lanthanum yttrium telluride LaYTe₆, neutral Te-site vacancy (next to 2 La and 4 Te) in a sheet, calculated in a cell of 32 atoms | DFT (PBEsol) | height difference Δz between the highest and lowest atoms: 9.278 Å | avg. 1NN radial relaxation around the defect (+ outward, − inward): 0.000 Å | largest host-atom relaxation distance: 0.055 Å
LiNbO3-type MgSiO₃, neutral Mg-site vacancy, 40-atom supercell, elemental reference states | DFT (LDA) (remark: doubtful: it includes the strain energy of another functional's geometry) | formation energy E_f: 8.93 eV
Si₆C₅Ge (space group P1, #1), neutral C-site vacancy (site 1 of 5), calculated in a cell of 24 atoms | DFT (PBEsol) | average DOS within approximately ±0.4 eV of the Fermi level: 0.088 states/eV per atom
vanadium cobalt nitride VCo₃N (space group P4/mmm, #123) | optB88-vdW | average DOS within approximately ±0.4 eV of the Fermi level: 1.229 states/eV per atom | electron spin polarization in an energy window around E_F: -24.72 % | highest spin magnetic moment among all atomic sites: 0.944 Bohr magnetons
strontium aluminum silicide SrAl₂Si₂ (space group P3̄m1, #164), neutral antisite Sr on the Al sublattice, calculated in a cell of 45 atoms | DFT (PBE) | avg. 1NN radial relaxation around the defect (+ outward, − inward): 0.265 Å | largest host-atom relaxation distance: 0.342 Å
MoTaS₂Se₂ (space group P3m1, #156), Te atom occupying a Se lattice site (next to 3 Mo), 1/8 substitution | PBE+D3(BJ) | lattice parameter a: 3.301 Å | lattice parameter c: 12.37 Å | avg. dopant–NN distance (3 neighbors): 2.707 Å | relative change in volume per atom: 1.230 %
ordered As₂S₁.₅Se₁.₅ (space group Cm, #8) | GLLB-SC | electron effective mass: 0.27 m_e
Mg₄GeSiO₈ (space group P3m1, #156), neutral O-site vacancy (site 4 of 4), calculated in a cell of 28 atoms | DFT (r2SCAN) | largest host-atom relaxation distance: 0.267 Å
β-Sn (space group I4₁/amd, #141), (110) surface plane, 6.2 Å thick layer | DFT (PBEsol) | surface energy γ: 0.73 J/m²; vs expt.: Sn (I41/amd): mean surface energy 0.68 J/m² (polycrystal)
Si3CGe2 (space group P3m1) | DFT (r2SCAN) | calculated ε(lowest unoccupied) − ε(highest occupied): 0.000 eV
anatase HfO₂, (001) surface plane, 13.1 Å thick layer | DFT (PBE) | EA: 2.32 eV; vs expt.: HfO2 (phase not stated): electron affinity 2.7 eV
copper oxide Cu₂O (space group Pn3̄m, #224), (111) surface plane, 5.0 Å thick layer | HSE03 | calculated electronic band gap: 1.74 eV; vs expt.: bulk Cu2O (Pn-3m): band gap 2.17 eV (0 K)
WMoTe4 (space group P-3m1), V substituting for Mo, 1 in 6 | rev-vdW-DF2 | lattice parameter a: 3.541 Å | lattice parameter c: 27.99 Å | avg. dopant–NN distance (6 neighbors): 2.694 Å | relative change in volume per atom: -0.348 %
cobalt hafnium zirconium silicide Co₄HfZrSi₄ (space group C2/m, #12), (010) surface plane, 3.7 Å thick layer | DFT (PBEsol) | surface energy γ: 2.63 J/m²
ordered AlP₀.₅As₀.₅ (space group R3m, #160), neutral Al-site vacancy (next to 1 As and 3 P), 28-atom supercell, elemental reference states | PET-OMat-S (machine-learned potential) | formation energy E_f: 4.89 eV
SnGeS₂Se₂ (space group Pm, #6), nanosheet, 1-layer | rev-vdW-DF2 (remark: doubtful: it includes the strain energy of another functional's geometry) | ΔE_f: -0.18 eV per atom